First-principles data

With r2SCAN meta-GGA, we obtain for a Ga atom (bonded to 4 O; 3.00 Å from the defect) at an O vacancy (charge 0; the missing O was bonded to 1 In and 2 Zn; nearest metals Zn at 1.9 Å, In at 1.9 Å, Zn at 2.3 Å, Ga at 2.8 Å and Ga at 3.0 Å) in a-InGaZnO4 (remark: not checked against measurements; a learned potential made the glass; with the core hole its sign may differ) an initial-state Ga 1s binding-energy shift (relative to its element's mean in the defect-free film) of 0.12 eV and an initial-state Ga 1s binding-energy shift (relative to the same atom without the defect) of -0.02 eV.
With r2SCAN meta-GGA, we obtain for a Ga atom (bonded to 5 O; 2.92 Å from the defect) at interstitial H (charge +1; as a hydroxyl; nearest metals Ga at 2.3 Å, Ga at 2.6 Å, Ga at 2.7 Å, Ga at 2.8 Å and Ga at 2.9 Å) in a-Ga2O3 (remark: not checked against measurements; a learned potential made the glass; includes a lasting rearrangement of the glass; without the cell's charged background, about 0.2 eV higher per unit of positive charge; with the core hole its sign may differ) an initial-state Ga 1s binding-energy shift (relative to its element's mean in the defect-free film) of 0.35 eV and an initial-state Ga 1s binding-energy shift (relative to the same atom without the defect) of 0.04 eV.